* NaBiO2 (C2/c): r2SCAN+rVV10 (remark: no self-trapped carrier was found) self-trapping energy of the electron polaron 0.00 eV
* CsMoO2(PO4) (Fddd, no. 70): r2SCAN meta-GGA self-trapping energy of the electron polaron 0.84 eV, electron polaron level below the CBM 1.79 eV, energy level below the CBM of an electron self-trapped on Mo 1.79 eV
* Sr2BiInO6 (R-3): r2SCAN meta-GGA (remark: no self-trapped carrier was found) self-trapping energy of the electron polaron 0.00 eV
* BaTa2O6 (P-31m, no. 162): r2SCAN meta-GGA self-trapping energy of the electron polaron 1.00 eV, electron polaron level below the CBM 2.48 eV, energy level below the CBM of an electron self-trapped on Ta 2.48 eV
* KTeF5 (P4/nmm, no. 129): r2SCAN+rVV10 self-trapping energy of the electron polaron 1.61 eV, electron polaron level below the CBM 4.11 eV
* Li4MoO5 (P-1, no. 2): r2SCAN meta-GGA self-trapping energy of the electron polaron 0.68 eV, electron polaron level below the CBM 1.65 eV, energy level below the CBM of an electron self-trapped on Mo 1.65 eV
* TlVO3·H2O (P2_1, no. 4): r2SCAN+rVV10 self-trapping energy of the electron polaron 0.42 eV, electron polaron level below the CBM 1.01 eV, electron hopping activation energy Ea 0.06 eV